formula & space group & method & DOS near E$_F$ (about ±0.2 eV) [states/eV per atom] \\
\hline
cubic Sc$_6$TaNbO$_2$ & Fm$\bar{3}$m & DFT-HSE06 & 0.975 \\